r2SCAN+rVV10 run on Tl4RbI5 in Immm, #71 finished: m_e* along a = 0.35 m_0, electron effective mass m_e* along the b direction = 0.43 m_0, c-axis electron effective mass = 4.9 m_0
r2SCAN+rVV10 run on C2H8N5O3P in P21/c finished: electron effective mass m_e* along the b direction = 3.3 m_0, electron effective mass along a direction 2° from [001] = 4.9 m_0, effective electron mass at 2° to the a* axis = 19 m_0
r2SCAN run on HgTiO3 in R-3c finished: m_n* parallel to the (001) plane = 0.36 m_0, c-axis electron effective mass = 1.2 m_0
r2SCAN run on Rh2BaGe4S6 in Pbca, #61 finished: m_e* along a = 0.47 m_0, c-axis electron effective mass = 0.81 m_0, electron effective mass m_e* along the b direction = 1.1 m_0
r2SCAN run on PuAcO5H in C2/c, #15 finished: c-axis electron effective mass = 2.6 m_0
r2SCAN run on Rb6NpO6 in R-3 finished: m_n* parallel to the (001) plane = 1.5 m_0, c-axis electron effective mass = 1.2 m_0
r2SCAN+rVV10 run on PtFr2P2 in Cmcm, #63 finished: m_e* along a = 0.54 m_0, electron effective mass m_e* along the b direction = 0.71 m_0, c-axis electron effective mass = 0.73 m_0
r2SCAN run on AgBaF6 in P-1, #2 finished: electron effective mass along an axis tilted 6 degrees from [110] = 4.1 m_0, electron effective mass along an axis tilted 17 degrees from [1−11] = 12 m_0
r2SCAN+U run on NiMgFrF6 in Imma, #74 finished: c-axis electron effective mass = 2.4 m_0, m_e* along a = 4.7 m_0
r2SCAN run on PuLiKO3 in P2_1/m, #11 finished: electron effective mass m_e* along the b direction = 5.5 m_0
r2SCAN run on HgBa2B2S6 in C2/m, #12 finished: electron effective mass m_e* along the b direction = 0.23 m_0, electron effective mass in a direction tilted 2 degrees from the a axis = 1.3 m_0, electron m* at 2° relative to the a–b plane normal = 2.9 m_0
r2SCAN+U run on Fe2YGdO6 in Pmc2_1, #26 finished: c-axis electron effective mass = 2.5 m_0, electron effective mass m_e* along the b direction = 7.1 m_0, m_e* along a = 8.9 m_0
r2SCAN+rVV10 run on C7H12O10PbS in P-1 finished: m_e* along a = 2.0 m_0, electron effective mass along a direction 13° from [001] = 5.5 m_0
r2SCAN+rVV10 run on YSr2TlBr8 in P2/m, #10 finished: electron effective mass along an axis tilted 21 degrees from [101] = 3.5 m_0, effective electron mass at 23° to the a* axis = 8.1 m_0
r2SCAN+U run on IrMn2Ba3O9 in R-3m, #166 finished: m_n* parallel to the (001) plane = 3.7 m_0, c-axis electron effective mass = 6.9 m_0
r2SCAN+rVV10 run on Bi2ZnBa2 in Ibam, #72 finished: electron effective mass m_e* along the b direction = 0.44 m_0, c-axis electron effective mass = 1.1 m_0, m_e* along a = 1.5 m_0
r2SCAN+rVV10 run on Ba2ThPuS6 in P21/c finished: electron m* at 14° relative to the a–b plane normal = 6.1 m_0, electron effective mass m_e* along the b direction = 12 m_0, electron effective mass in a direction tilted 14 degrees from the a axis = 15 m_0
r2SCAN+rVV10 run on C13H13BrN2O4 in P-1, #2 finished: electron effective mass along an axis tilted 15 degrees from [01−1] = 18 m_0, electron effective mass along an axis tilted 16 degrees from [1−1−1] = 44 m_0
r2SCAN+rVV10 run on In2ZnTe2Se2 in C2, #5 finished: electron effective mass in a direction tilted 7 degrees from the a axis = 0.13 m_0, electron m* at 7° relative to the a–b plane normal = 0.17 m_0, electron effective mass m_e* along the b direction = 0.18 m_0
r2SCAN+rVV10 run on CsOH·3H2O in P21/c finished: electron m* at 9° relative to the a–b plane normal = 0.44 m_0, effective mass of electrons in the plane perpendicular to that direction = 0.48 m_0
r2SCAN run on RaGaAlO4 in P321 finished: m_n* parallel to the (001) plane = 0.37 m_0, c-axis electron effective mass = 0.44 m_0
r2SCAN run on Mo2TbRbO8 in P-3m1, #164 finished: m_n* parallel to the (001) plane = 1.2 m_0, c-axis electron effective mass = 6.5 m_0
r2SCAN+U run on ScCo2KF8 in C2/m, #12 finished: electron effective mass m_e* along the b direction = 14 m_0
r2SCAN run on β-GaO2H finished: m_e* along a = 0.30 m_0, c-axis electron effective mass = 0.31 m_0, electron effective mass m_e* along the b direction = 0.35 m_0